DFT-HSE06 run on In2PtSc(100) slab (I4/mmm, No. 139), 4.5 Å film (remark: doubtful: it includes the strain energy of another functional's geometry) finished: γ_surf = 0.98 J/m^2
DFT-r2SCAN run on InPdCa4(001) slab (C2/c, No. 15), 5.6 Å film finished: γ_surf = 0.60 J/m^2
optB88-vdW run on Pd3Se2(0001) slab (R32, No. 155), 13.0 Å film (remark: doubtful: it includes the strain energy of another functional's geometry) finished: γ_surf = 1.10 J/m^2
DFT-HSE06 run on InCuAuPt(100) slab (I-4m2, No. 119), 8.0 Å film (remark: doubtful: it includes the strain energy of another functional's geometry) finished: γ_surf = 1.21 J/m^2
DFT-HSE06 run on Cd5S4Se (R-3m), (11-20) surface, 7.7 Å film (remark: doubtful: it includes the strain energy of another functional's geometry) finished: γ_surf = 0.55 J/m^2
HISS run on Ti6RhCu (I4/mmm), (100) surface, 10.6 Å film (remark: doubtful: it includes the strain energy of another functional's geometry) finished: γ_surf = 2.01 J/m^2
DFT (LDA) run on hexagonal YH3O3(10-10) slab, 10.8 Å film (remark: doubtful: the cell isn't fully relaxed) finished: γ_surf = 0.64 J/m^2
DFT (LDA) run on Al5NAs4(010) slab (Cm, No. 8), 5.8 Å film (remark: doubtful: it includes the strain energy of another functional's geometry) finished: γ_surf = 0.91 J/m^2
DFT-PBEsol run on SrCuO6I (P312), (11-20) surface, 10.3 Å film (remark: doubtful) finished: γ_surf = 1.07 J/m^2
HSE12s run on Co3PdSiGe3(010) slab (Cm, No. 8), 3.6 Å film (remark: doubtful: it includes the strain energy of another functional's geometry) finished: γ_surf = 1.51 J/m^2
DFT-r2SCAN run on Ag2SiSe3 (Cmc21), (100) surface, 12.0 Å film finished: γ_surf = 0.12 J/m^2
DFT-HSE06 run on PtIr2Ti3(110) slab (P4/mmm, No. 123), 8.1 Å film (remark: doubtful: it includes the strain energy of another functional's geometry) finished: γ_surf = 2.32 J/m^2
DFT-HSE06 run on InCuPdHf(110) slab (F-43m, No. 216), 11.3 Å film (remark: doubtful: it includes the strain energy of another functional's geometry) finished: γ_surf = 1.64 J/m^2
MACE-MPA-0 (machine-learned potential) run on Ta2SrO6(11-20) slab (P-31m, No. 162), 10.6 Å film finished: γ_surf = 0.85 J/m^2
PET-MAD-S 1.6 (machine-learned potential) run on AlTi(001) slab (I41/amd, No. 141), 8.7 Å film finished: γ_surf = 1.68 J/m^2
HSE12s run on tetragonal YNbO4 (I41/a), (101) surface, 4.7 Å film (remark: doubtful: it includes the strain energy of another functional's geometry) finished: γ_surf = 1.11 J/m^2